Sr₄ZnO₅ in Pmn2₁ | DFT (r2SCAN) | calculated density: 5.12 g/cm^3 | signed distance to the hull of all other phases (positive above): 29 meV atom⁻¹ | E_coh per atom: 4.97 eV/atom
Al₂B₅ in C2/m | DFT (r2SCAN) | calculated density: 2.88 g/cm^3 | signed distance to the hull of all other phases (positive above): 30 meV atom⁻¹ | E_coh per atom: 5.48 eV/atom | density of states at the Fermi level: 0.14 per eV per atom
Hf₃Tc₄Zn in P4/mmm | DFT (r2SCAN) | average volume per atom: 16.5 Å³ per atom
Sr₅CoP₄ in P4̄m2 | DFT (r2SCAN) | formation enthalpy: -0.97 eV/atom
Cs2SiAs2 in Ibam | diffusion Monte Carlo on cohesion (with LDA's fixed nodes) | diffusion Monte Carlo cohesive energy: 3.04 eV/atom
CoPd6AuSe4S4 in P-4, (110) surface | DFT-PBEsol | surface energy σ: 0.67 J/m²
Ti5MoAl2 in I4/mmm | DFT (r2SCAN) | net spin moment: 0.38 μ_B/atom
Cu₂ZnFe₂Al₂Te₈ in Cmm2 | r2SCAN+rVV10 | computed min. direct gap: 0.59 eV
LiScO₂(001) surface in Pnma | DFT (r2SCAN) | surface energy σ: 1.15 J/m²
CuInO(AsO₄) in Pnma | r2SCAN+rVV10 | net spin moment: 0.00 μ_B/atom
SrGa₂GeN₄ in Cc | DFT (r2SCAN) | average volume per atom: 13.0 Å³ per atom
Co₂NbSi in Cmcm | DFT (r2SCAN) | formation enthalpy: -0.41 eV/atom
CrZr₂AsSe₄ in R3̄m | r2SCAN+rVV10 | calculated density: 5.49 g/cm^3 | signed distance to the hull of all other phases (positive above): 169 meV atom⁻¹ | E_coh per atom: 4.81 eV/atom | density of states at the Fermi level: 0.45 per eV per atom
Rb₄NaGeO₃(NH)(NH₂) in P1̄ | B3LYP | net spin moment: 0.00 μ_B/atom
VCu3P2 in P21 | r2SCAN+rVV10 | calculated density: 6.62 g/cm^3 | signed distance to the hull of all other phases (positive above): 54 meV atom⁻¹ | E_coh per atom: 4.39 eV/atom | density of states at the Fermi level: 0.33 per eV per atom
(C₂H₅ON)(As₄O₆) in P1̄ | r2SCAN+D4 | average volume per atom: 13.9 Å³ per atom
Al2WO6 in Pbcn | r2SCAN+U | shear modulus of elasticity: 133 GPa | E-modulus: 336 GPa
NiCo2SnO6 in Pc | r2SCAN+U+rVV10 | formation enthalpy: -1.32 eV/atom
Al₇O₂F₁₇ in C2 | DD-RSH-CAM | computed E_gap: 11.90 eV
ScMoN₃ in C2/m | DFT (r2SCAN) | formation enthalpy: -1.02 eV/atom
Si₂B₁₁P in Cm | hybrid DFT (HSE06) | computed E_gap: 2.42 eV
Hf2NbFe in P-3m1 | DFT (r2SCAN) (remark: the magnetic order is undecided) | maximum local magnetic moment: 2.54 Bohr magnetons | μ_0M_s: 0.28 T | magnitude of the spin polarization at the Fermi level: 1 % | energy change from FM to the most stable non-FM ordering: 0.0 meV per magnetic atom
Li₂Cu₂O₃ in Immm | DFT (r2SCAN) | formation enthalpy: -1.28 eV/atom
LiSc2TaO6 in Pmn21 | DFT (r2SCAN) | formation enthalpy: -3.40 eV/atom
SmCuZnAs₂ in P3m1 | r2SCAN+U | bulk elastic modulus: 84 GPa
Mg₃MoN₄ in C2 | DFT (r2SCAN) | computed E_gap: 1.80 eV
CoPt₂Te₄ in P3̄m1 | r2SCAN+rVV10 | net spin moment: 0.00 μ_B/atom
HgBeO₂ in Immm | r2SCAN+rVV10 | net spin moment: 0.00 μ_B/atom
Sc3Ge in I-4 | DFT (r2SCAN) | average volume per atom: 22.0 Å³ per atom
ZnBe₂Si₃N₆ in Pm | DD-RSH-CAM with spin-orbit coupling | computed E_gap: 5.59 eV
LaMnNi₂ in P4/mmm | DFT (r2SCAN) | calculated density: 6.93 g/cm^3 | signed distance to the hull of all other phases (positive above): 208 meV atom⁻¹ | E_coh per atom: 4.19 eV/atom | density of states at the Fermi level: 0.52 per eV per atom
Ti₂GeO₃ in C2 | r2SCAN+U | net spin moment: 0.00 μ_B/atom